DFT results

hydroxyl-covered wurtzite-type ZnO(0001) bearing 5.6 bridge-bonded OH groups per square nanometer, surface Zn atom (bonded to 5 O, and to Cl of the adsorbate; 1.0 Å below the adsorbate-free surface's top heavy atom) beside intact adsorbed BCl3, coverage = 0.92/nm2
functional: PBEsol ΔSCF on r²SCAN+rVV10 geometries
remark: its lab check passed, but had no case like this; the slab has an unscreened polarization field; the slab's own field lowers the top's lines by roughly 0.2 eV against the substrate's; at best metastable, as a reacted form is lower; a bond of the surface opens
Zn 2p3/2 core-level shift with respect to the substrate line: -0.10 eV

Ta2N (space group P-3m1)
functional: PBEsol + non-self-consistent spin-orbit coupling on rescaled r²SCAN geometries
remark: not checked against measurements
bulk ballistic conductance per unit area along [2-1-10] at 300 K: 0.655 ×10¹⁵ S/m²